Simulation summary

| crystal | method | formation energy from the elements [eV/atom] |
|---|---|---|
| defect stannite In2HgTe4 | AM05 | -0.3 |